DFT results

- La2NiGa6 (Fm-3m), (111) surface, 10.2 Å film: r2SCAN E_surf 1.19 J/m²
- (11-20)-oriented ordered In0.5Ga0.5O surface (R-3m), t_film = 6.0 Å: HISS CBM depth below vacuum 4.32 eV
- Au3SnP7 (P2_1/m), antimony atom occupying a tin lattice site, sublattice concentration 1/4: PET-OMat-S (machine-learned potential) ΔE_sub 0.72 eV
- TiCu3O4 (P2/m), neutral copper vacancy (site 1 of 3), periodic cell with 32 atoms: r2SCAN+D3(BJ) (remark: doubtful: the moment doesn't fit the electron count, so bands are partly filled on this k-mesh) net spin magnetisation per cell 4.44 μ_B, maximum site-projected spin moment 0.631 μ_B
- ordered Ga0.25Al0.75Sb (Pmm2), arsenic atom occupying an antimony lattice site (next to 3 Al and 1 Ga), sublattice concentration 1/16: PET-OMAD-S (machine-learned potential) ΔE_sub -0.43 eV
- Mn2ZrCSi (Cmcm), Ti substituting for Mn, 1 in 12: PBEsol density of electronic states g(E) within roughly 0.4 eV on either side of the Fermi level 0.696 states/eV per atom, spin polarization around the Fermi energy -2.21 %, net spin magnetisation per cell 9.066 μ_B, maximum site-projected spin moment 0.989 μ_B
- CaHg2 (P6/mmm): r2SCAN+D3(BJ)-ATM+SOC cell volume per atom 24.3 Å3/atom
- Ba3SrCu2Si4O14 (Cm): MACE-MPA-0 (machine-learned potential) cell volume per atom 15.5 Å3/atom
- La4N2O3 (C2/m), (010) surface, 3.7 Å film: EV93 IP 2.51 eV
- V2Sn2S3Se5 (Cm): rVV10 heat of formation -0.54 eV atom⁻¹
- Hf3Ti7Ga3Sb3 (P-62m), arsenic atom occupying an antimony lattice site, sublattice concentration 1/6: vdW-DF3-opt1 density of electronic states g(E) within roughly 0.4 eV on either side of the Fermi level 0.751 states/eV per atom
- BaPt2Al2 (I4/mmm): LDA density of electronic states g(E) within roughly 0.2 eV on either side of the Fermi level 0.435 states/eV per atom
- CaAu2GaAl (P4/nmm): MACE-MPA-0 (machine-learned potential) bulk modulus B 69 GPa
- Cd6S4SeTe (R3), neutral cadmium vacancy (next to 4 S), periodic cell with 24 atoms: AM05 (remark: doubtful) net spin magnetisation per cell 0.002 μ_B, maximum site-projected spin moment 0.000 μ_B
- HfZrS3Se (C2/m), atomically thin sheet, 5 layers thick: LDA CBM depth below vacuum 5.65 eV
- SrMgPdSi2 (I-4m2): mBEEF density of electronic states g(E) within roughly 0.2 eV on either side of the Fermi level 0.293 states/eV per atom